Simulation summary

When Cu₃NbO₄ in I-42m is calculated with HSE06 with spin–orbit coupling, the thermopower S (undoped, T = 900 K) is -669 uV/K.